2H-AlN, Al-site Sc neighboring Al-site Si, charge 0, spin 1/2, about C1 symmetry, nucleus: Sc with 4 N at 2.05 to 2.13 Å, part of the defect and with the most spin; HSE (remark: transition-metal guests' couplings missed their lab check; the orbital term is left out, and may be large); Fermi contact hyperfine coupling of ⁴⁵Sc 70.2 MHz; ⁴⁵Sc dipolar hyperfine coupling constant T (A∥ = a_iso + 2T) 35.7 MHz
monoclinic ZrO₂ in P2₁/c, #14, Zr-site Sc neighboring interstitial H, charge -1, spin 1/2, about C1 symmetry, nucleus: Sc with 7 O at 2.09 to 2.23 Å and 1 H at 2.27 Å, part of the defect, 4.18 Å from the atom with the most spin; PBEsol on HSE06 geometries (remark: transition-metal guests' couplings missed their lab check; this charge is never the stable one); Fermi contact hyperfine coupling of ⁴⁵Sc 1.20 MHz; ⁴⁵Sc dipolar hyperfine coupling constant T (A∥ = a_iso + 2T) 0.50 MHz